{"formula": "LaNbN2", "sg": "Pnma, orthorhombic", "xc": "r²SCAN", "bandwidth of hyperbolic dispersion [eV]": 0.00, "average interband dielectric loss factor ε″ over the 800–2500 nm band": 26}
{"formula": "K2Th(AsO4)2", "sg": "P21/c, monoclinic", "xc": "r²SCAN", "formation enthalpy [eV per atom]": -2.32}
{"formula": "Co5RhTe12", "sg": "C2/m", "xc": "r2SCAN+rVV10", "avg. Bader charge (Co) [e]": 0.10, "avg. Bader charge (Rh) [e]": -0.26, "avg. Bader charge (Te) [e]": -0.02}
{"formula": "Ba5InGa5", "sg": "P-6m2, hexagonal", "xc": "r²SCAN", "elastic shear modulus [GPa]": 17.8, "tensile modulus [GPa]": 43.8, "Poisson ratio (ν)": 0.23, "density [g/cm³]": 5.37, "incompressibility K [GPa]": 26.7, "universal anisotropy index A^U": 0.11}
{"formula": "Ce2CuScS5", "sg": "Cmc21, orthorhombic", "xc": "r²SCAN", "spontaneous magnetization [T]": 0.063}
{"formula": "Sr5La6Ta4O24", "sg": "C2/c, monoclinic", "xc": "r²SCAN", "cell volume per atom [Å³/atom]": 14.4}
{"formula": "Er2CdS4 spinel", "xc": "r²SCAN", "elastic shear modulus [GPa]": 25.2, "tensile modulus [GPa]": 67.7, "Poisson ratio (ν)": 0.34, "density [g/cm³]": 5.51, "incompressibility K [GPa]": 70.7, "universal anisotropy index A^U": 0.50, "experiment": "density 5.41 g/cm³ (spinel, directly measured density)"}
{"formula": "Sr2Pd2Ge3", "sg": "Cmcm, orthorhombic", "xc": "r²SCAN", "formation enthalpy [eV per atom]": -0.66}
{"formula": "BaNiAuGa2", "sg": "P4/nmm", "xc": "r²SCAN", "unscreened intraband plasma energy [eV]": 4.38, "lowest principal unscreened plasma frequency [eV]": 2.84, "lowest plasmon excitation energy [eV]": 11.50, "localized surface plasmon resonance quality factor −ε1/ε2 at 633 nm": 0.67, "solar-weighted absorptance of an optically thick sample [%]": 37, "luminous transmittance of a 10 nm thick film [%]": 34}
{"formula": "Cs5P2I2", "sg": "Cmce, orthorhombic", "xc": "r2SCAN+rVV10", "number of electrons in occupied 5p states per Cs atom": 6.0, "VBM-referenced center of mass of the occupied Cs 5p partial DOS [eV]": -10.35, "number of electrons in occupied 3p states per P atom": 4.2, "VBM-referenced center of mass of the occupied P 3p partial DOS [eV]": -2.17, "number of electrons in occupied 5p states per I atom": 5.7, "VBM-referenced center of mass of the occupied I 5p partial DOS [eV]": -4.08}
{"formula": "elpasolite Cs2KScCl6", "xc": "r2SCAN+rVV10", "elastic shear modulus [GPa]": 11.0, "tensile modulus [GPa]": 28.5, "Poisson ratio (ν)": 0.29, "density [g/cm³]": 2.96, "incompressibility K [GPa]": 22.9, "universal anisotropy index A^U": 2.3}
{"formula": "Ti4AuZn5", "sg": "C2/m, monoclinic", "xc": "r²SCAN", "highest spin moment in any atom-centred sphere [μ_B]": 0.80}
{"formula": "HfNbAl6", "sg": "P4/mmm, tetragonal", "xc": "r²SCAN", "unscreened intraband plasma energy [eV]": 3.00, "lowest principal unscreened plasma frequency [eV]": 2.56, "lowest plasmon excitation energy [eV]": 17.17, "solar-weighted absorptance of an optically thick sample [%]": 48, "luminous transmittance of a 10 nm thick film [%]": 18, "bandwidth of hyperbolic dispersion [eV]": 0.00}
{"formula": "Ca3RuGa3Ge2", "sg": "P-62m, hexagonal", "case": "99Ru Mössbauer resonance", "xc": "r²SCAN", "Ru isomer shift δ (vs. Ru metal) [mm/s]": -0.35, "signed quadrupole coupling constant (QCC) of Ru [mm/s]": -0.90, "electric field gradient (EFG) Vzz at ruthenium nuclei [×10²¹ V/m²]": -11.6, "EFG asymmetry parameter η at the Ru site": 0.00}
{"formula": "TaMo3B2C2", "sg": "Amm2, orthorhombic", "xc": "r²SCAN", "formation enthalpy [eV per atom]": -0.47}
{"formula": "La2Sn3", "sg": "P4/mbm, tetragonal", "xc": "r²SCAN", "unscreened intraband plasma energy [eV]": 2.91, "lowest principal unscreened plasma frequency [eV]": 2.66, "lowest plasmon excitation energy [eV]": 12.39, "localized surface plasmon resonance quality factor −ε1/ε2 at 633 nm": 0.03, "solar-weighted absorptance of an optically thick sample [%]": 43, "luminous transmittance of a 10 nm thick film [%]": 24}
{"formula": "AgMg2WO6", "sg": "P21/c, monoclinic", "xc": "r²SCAN", "number of electrons in occupied 4d states per Ag atom": 9.4, "VBM-referenced center of mass of the occupied Ag 4d partial DOS [eV]": -3.20, "number of electrons in occupied 5d states per W atom": 3.0, "VBM-referenced center of mass of the occupied W 5d partial DOS [eV]": -4.96, "number of electrons in occupied 2p states per O atom": 5.1, "VBM-referenced center of mass of the occupied O 2p partial DOS [eV]": -3.01}
{"formula": "Ca2Cu3Si", "sg": "P63/mmc, hexagonal", "xc": "r²SCAN", "bare plasma frequency ωpl [eV]": 3.67, "root mean square (RMS) electron velocity on the Fermi surface [×10⁵ m/s]": 4.59, "ρ·λ [×10⁻¹⁶ Ω m²]": 18.4, "minimum plasma frequency [eV]": 3.63, "maximum plasma energy ħω_p [eV]": 3.77, "ρλ along the most favorable axis [×10⁻¹⁶ Ω m²]": 15.6}
{"formula": "Ca3Ag7Ga4", "sg": "C2/m", "xc": "r²SCAN", "Ca 3d partial density of states at the Fermi level per eV per Ca atom": 0.38, "Ag 4d partial density of states at the Fermi level per eV per Ag atom": 0.059, "Ga 4s partial density of states at the Fermi level per eV per Ga atom": 0.048, "Ga 4p partial density of states at the Fermi level per eV per Ga atom": 0.70}
{"formula": "Cs4UCl7", "sg": "C2/m, monoclinic", "xc": "r2SCAN+U shifted to the HSE06 gap", "589 nm refractive index along an indicatrix axis inclined at 51° to a": 1.66, "n at 589 nm along the indicatrix axis 17° from the crystallographic c axis": 1.67, "RI at 589 nm (along b)": 1.68}
{"formula": "K2PtF6", "sg": "P-3m1, trigonal", "xc": "r²SCAN", "Pugh's ratio B/G": 2.04, "longitudinal acoustic velocity [km s⁻¹]": 3.37, "transverse wave speed cT [km s⁻¹]": 1.83, "average sound speed v_avg [km s⁻¹]": 2.05, "Debye temperature θD [K]": 249, "glass limit of κ_lat [W/m·K]": 0.65}
{"formula": "Sc2Mg2Cu2AuZn", "sg": "P-4m2", "xc": "r²SCAN", "remark": "metallic, and in good metals electrons carry most of the heat", "Pugh's ratio B/G": 2.10, "longitudinal acoustic velocity [km s⁻¹]": 4.71, "transverse wave speed cT [km s⁻¹]": 2.54, "average sound speed v_avg [km s⁻¹]": 2.84, "Debye temperature θD [K]": 329, "glass limit of κ_lat [W/m·K]": 0.83}
{"formula": "NaSn2F5", "sg": "P42/nbc, tetragonal", "xc": "r2SCAN shifted to the HSE06 gap", "ordinary index no at 589 nm (E ⊥ c)": 1.73, "index of refraction along c at a wavelength of 589 nm": 1.78}
{"formula": "BaErAgTe3", "sg": "Cmcm", "xc": "HSE", "remark": "4f levels left out", "computed Eg^dir [eV]": 1.64, "computed band gap including spin-orbit coupling [eV]": 1.08, "computed SOC-corrected minimum direct gap [eV]": 1.44}